DFT results

Formula; Space group; Case; Functional; Remark; Result
bare, unpassivated NiSi(010) (space group No. 62, Pnma setting, b shortest); -; N atom (bonded to 2 C and Hf) of intact adsorbed Hf(NEtMe)4, adsorption density 0.44 nm⁻²; RPBE ΔSCF on r2SCAN+rVV10 geometries; "not checked against measurements; the thin slab distorts; the surface is metastable, as it has a lower form; a charge-transfer final state, so the main line may lie higher"; core-level N 1s binding-energy shift (relative to N bonded to 2 C and Hf in gaseous Hf(NEtMe)4, after adding the adsorbate-free surface's work function) 0.44 eV
amorphous In-Ga mixed oxide with a molar In-to-Ga ratio of 1:5; -; "Ga atom (bonded to 4 O; 2.84 Å from the defect) at an O vacancy (charge +2; the missing O was bonded to 3 Ga; nearest metals Ga at 2.1 Å, Ga at 2.5 Å, Ga at 2.8 Å, Ga at 3.1 Å and Ga at 3.2 Å)"; r2SCAN; "not checked against measurements; a learned potential made the glass; without the cell's charged background, about 0.2 eV higher per unit of positive charge; with the core hole its sign may differ"; "initial-state Ga 1s binding-energy shift (relative to its element's mean in the defect-free film) -0.05 eV; initial-state Ga 1s binding-energy shift (relative to the same atom without the defect) -0.10 eV"
hydroxylated m-HfO₂(1̄11) slab with 2.3 singly coordinated and 2.3 bridge-bonded OH groups per nm² of surface; -; "S atom (bonded to O and Cl, and to O of the surface; accepting an H bond from O) of intact adsorbed SOCl2, adsorption density 0.76 nm⁻²"; r2SCAN ΔSCF on r2SCAN+rVV10 geometries; "not checked against measurements; partly dissociated, with a bond stretched by over 18%; at best metastable, as a reacted form is lower; less sure, as electrons probably drifted into a level that the hole pulls down"; "core-level S 2p3/2 binding-energy shift (relative to S bonded to O and 2 Cl in gaseous SOCl2) -2.43 eV; final-state (screening) part of the S 2p3/2 shift (relative to S bonded to O and 2 Cl in gaseous SOCl2) -1.65 eV"
clean AlN(101̄0) surface; -; ordered monolayer of the phosphonic acid C4H11O3P (R-PO(OH)2 → RPO3H* + H*, R = butyl, H* on a surface anion), 4.32 × 10¹⁴ molecules/cm², 2 per cell; rev-vdW-DF2; "not checked against measurements; protons moved, so the layer isn't quite the equation's product; the molecules pull a cation off the surface, and may etch it"; "reaction energy per molecule (from the uncoated surface and the gas, negative if favourable) -5.85 eV; reaction energy per area (from the uncoated surface and the gas, negative if favourable) -25.3 eV/nm²"
nonpolar orthorhombic Pbcn polymorph of HfO₂ in which La occupies 3.12% and Y occupies 3.12% of the metal sites while vacancies on 1.56% of the O sites maintain electroneutrality; -; relaxed lattice parameters and positions (zero stress), one Hf₃₀LaYO₆₃ SQS, no configurational averaging; HSE06 on r2SCAN+rVV10 geometries; not checked against measurements; energy relative to the polar Pca21 phase 16.7 meV per formula unit
hydrogen-free diamond(100) (2×1) symmetric-dimer surface; -; Cl atom (bonded to Mo) of intact adsorbed MoO2Cl2, adsorption density 0.99 nm⁻²; r2SCAN on r2SCAN+rVV10 geometries; partly dissociated, with a bond stretched by over 18%; "Bader charge of Cl (ground state) -0.54 e; Bader charge of Cl (with the core hole, counting its charge) 0.09 e; adsorbate's gain of Bader electrons with the core hole (which overstates the charge transfer) 0.36"
Rh(MeCp)(chd) adsorbed on Rh(211) precovered with 7.9 O per nm²; -; 1.78 nm² cell, chd: 1,3-cyclohexadiene; rev-vdW-DF2; "this method missed its lab check on clean surfaces; the layer rearranges into a higher form than its reference, and a lower one may exist; an adsorbate's ring lies on the surface, and has nearly left its metal"; adsorption energy (negative if bound) -1.24 eV
bare Mo(110); -; band of the torsion of CH3 bonded to three Mo (one mode per cell) at the reacting site after the step Pt(MeCp)Me3 → Pt(MeCp)Me2* + Me*, 1.1 nm² cell; r2SCAN+rVV10; "such values missed their lab check in r2SCAN+rVV10; other bonds also changed, which the equation doesn't show; the product may have lower forms"; "harmonic wavenumber 405 cm-1; harmonic wavenumber with D in place of H 291 cm-1"
Σ7 (321) symmetric tilt boundary about [1̄11] in CsCl-type NiAl with cobalt in place of nickel; -; with 3.26 solute atoms per square nanometre; LDA + Landauer transport; "the same calculation in r2SCAN missed its lab check on pure metals' clean boundaries; what a magnetic solute adds depends strongly on the functional; the functionals differ on the solute's moment; may not be converged; its magnetic state is unsure"; "specific resistance added to the clean boundary's 0.196 fΩ m²; specific resistance 0.889 fΩ m²; mean electron reflection probability 48.3 %; Landauer conductance per area 0.5432 ×10¹⁵ S/m²"
gallium mononitride; -; beryllium replacing gallium, charge 0, spin 1/2, about C3v symmetry, nucleus: N with 1 Be at 1.71 Å and 3 Ga at 1.95 to 1.97 Å, 3.31 Å from the atom with the most spin, mean of 3 alike; DD-PBE0 on HSE06 geometries; -; "isotropic ¹⁴N hyperfine coupling a 1.24 MHz; axial ¹⁴N hyperfine coupling b (A∥ = a + 2b) 1.17 MHz; quadrupole coupling eQVzz/h of ¹⁴N -0.88 MHz; net spin on the atom (in its Voronoi cell) 0.019 electrons"
magnesium monoxide; -; defect pair of sodium replacing magnesium and lithium replacing magnesium, Q = -1, S = 1/2, point group ~Cs; r2SCAN on HSE06 geometries; HSE06, which gave the structure, may spread the hole too far; "net spin on all the Li atoms 0.00 electrons; net spin on all the Mg atoms -0.02 electrons; net spin on all the Na atoms 0.00 electrons; net spin on all the O atoms 1.02 electrons"
surface reaction Hf(NH₂)F₃(ads) → Hf(HF)(NH)F₂(ads) on HfN(100) with Hf/N termination; -; -; harmonic transition-state theory on r2SCAN+rVV10//rev-vdW-DF2; "the same calculation in rev-vdW-DF2 missed its lab check on barriers; probably too high; no saddle, and the path may rise further"; "log10 of the forward rate constant in s⁻¹ (200 °C) -17.7; log10 of the forward rate constant in s⁻¹ (300 °C) -11.9; log10 of the forward rate constant in s⁻¹ (400 °C) -7.9; log10 of the backward rate constant in s⁻¹ (300 °C) 10.5"
amorphous Ga2O3; -; "Ga atom (bonded to 5 O; to 4 O without the defect; 3.72 Å from the defect) at interstitial H (charge -1; as H on metal; nearest metals Ga at 1.5 Å, Ga at 2.6 Å, Ga at 3.4 Å, Ga at 3.4 Å and Ga at 3.5 Å)"; LAK on r2SCAN geometries; "such values missed their lab check; a learned potential made the glass; usually not the lowest form at this charge"; quadrupole coupling C_Q of ⁷¹Ga 19.8 MHz
sapphire (aluminum(III) oxide); -; defect pair of the copper interstitial and magnesium replacing aluminum, charge +1, spin 1/2, about C1 symmetry, nucleus: O with 3 Al at 1.87 to 2.08 Å, 1 Cu at 1.94 Å and 1 Mg at 2.08 Å, 1.94 Å from the atom with the most spin; HSE06; the sign means little, as η is near 1; "quadrupole coupling eQVzz/h of ¹⁷O -2.09 MHz; field-gradient asymmetry η 0.91"
bare AlAs(110); -; reaction Mg (adatom) + Al (top layer) → Mg (top layer) + Al (adatom) (an adatom's exchange into the top layer), in-plane supercell area 1.36 nm²; transition-state theory on rev-vdW-DF2//r2SCAN+rVV10; not checked against measurements; "log10 of the rate constant of crossing the barrier in s⁻¹ (400 °C) 3.0; log10 of the rate constant of crossing the barrier in s⁻¹ (550 °C) 4.9; log10 of the rate constant of crossing the barrier in s⁻¹ (700 °C) 6.2"
formation of [Ir(C₂H₇NO)(H₂O)₄]³⁺ from [Ir(H₂O)₆]³⁺ and C₂H₇NO in aqueous solution with release of 2 H₂O; -; ligand, in any protonation state: ethanolamine; ωB97M-V/SMD//B3LYP-D4 with 12 explicit outer waters; "this method missed its lab check; the method's mean absolute error on like measurements is 2.5 log units"; "log10 of the binding constant at 25 °C 11.9; standard Gibbs energy of reaction at 25 °C -68.2 kJ/mol"
the aqueous cleavage of the Si-Ge bond of Si(OH)2F-GeH3 (a cluster model of SiGe) by HF2⁻; -; 3 further explicit waters, etchant at 1 mol/L, associative path; ωB97M-V/SMD//B3LYP-D4; this method missed its lab check; "electronic energy of the reactant complex relative to the separated reactants -46.9 kJ/mol; electronic energy of the first transition state relative to the separated reactants (Si-F forms) -40.6 kJ/mol; electronic energy of the first intermediate relative to the separated reactants (adduct) -61.2 kJ/mol; electronic energy of the second transition state relative to the separated reactants (Si-Ge breaks) -21.7 kJ/mol; electronic energy of the second intermediate relative to the separated reactants (with the bond broken and a new group on the center) -42.6 kJ/mol; electronic energy of the third transition state relative to the separated reactants (3 H transfers) -28.1 kJ/mol"
monoclinic ZrO2; P21/c; Si on Zr's site next to Ta on Zr's site, charge 0, spin 1/2, about C1 symmetry, nucleus: Zr with 7 O at 2.04 to 2.28 Å, 3.47 Å from the atom with the most spin; HSE06; "hardly checked against measurements for such a metal; this charge is never the stable one; the isotropic part is numerically unsure by about 3 MHz; the isotropic part lacks core polarization"; isotropic ⁹¹Zr hyperfine coupling a -7.58 MHz
interstitial H near the interface of SiO2 on Si(111); -; 0.8 Å into the Si from interface 1, bonded to 2 Si at charge +1, bonded to 1 Si at charge -1, Fermi level at the VBM of Si, against H2 molecules; HISS; "one site in one model; its depth differs with its charge; not checked against measurements"; formation energy (charge -1) 2.80 eV
bare Ni(111); -; ordered monolayer of the alkyne C12H5F17 (R-C≡CH → RCC* + ½ H2, R = 1H,1H,2H,2H-perfluorodecyl); r2SCAN+rVV10 on rev-vdW-DF2 geometries; "not checked against measurements; a small difference, which magnifies errors"; "reaction energy per added molecule (on going from 2.40 to 2.75 per nm², negative if favourable) -2.8 eV; reaction energy per added molecule (on going from 2.75 to 3.21 per nm², negative if favourable) -4.2 eV"
polar orthorhombic (Pca21) HfO2 with Ca on 6.25% of the cation sites and W on 6.25% of the cation sites; -; stress-free, one quasi-random Hf28Ca2W2O64 cell; r2SCAN+rVV10; not checked against measurements; "Hill bulk modulus 209 GPa; Hill shear modulus 111 GPa"
InGaZnO₄ (R3m) containing 1.4×10²¹ cm⁻³ of Re_Zn defects (11.1% of Zn sites); -; crystal with distinct Ga and Zn layers, neutral supercell doping, frozen undoped r2SCAN lattice, site point group 1, scalar-relativistic (no SOC); HSE06 on r2SCAN geometries; "not checked against measurements; another form is close in energy, and other methods may prefer it"; Fermi level above the conduction band edge (undoped host with as many electrons in jellium) 1.374 eV
germanium interstitial in amorphous Si₂N₂O; -; charge +2, Fermi level at the gap centre, ⟨lowest-energy site⟩ averaged over the simulation cells; HSE06 on r2SCAN geometries; "not checked against measurements; a learned potential made the glass; the guest binds to a flaw of the glass in some cells"; solution energy (against a free Ge atom) -0.73 eV
perovskite CaTiO₃ with 2 Ca replaced by Na and 2 Ti by Ta in a supercell of 8 formula units; -; one quasi-random atomic arrangement, lattice vectors frozen at their stress-free values, symmetry P1, pseudo-cubic axes a, b, c from shortest to longest, one domain at 0 K; PBEsol; "the same calculation in r2SCAN+rVV10 missed its lab check; the perovskite cell's tilts and polarity may come from its cation order; a very soft mode makes the permittivity uncertain along one axis; the cell is polar, so this may be a frozen ferroelectric's response; r2SCAN+rVV10 overestimates undoped CaTiO3's permittivity"; "mean static permittivity 182; static permittivity along a 266; static permittivity along b 222; static permittivity along c 57.8"